First-principles data

cubic BaSrIrNiO₆ (F4̄3m) by r²SCAN (remark: doubtful: the cell and its end members may not have kept one structure) -> energy of mixing from Ba2IrNiO6 and Sr2IrNiO6 in the Fm-3m structure 6.693 meV/atom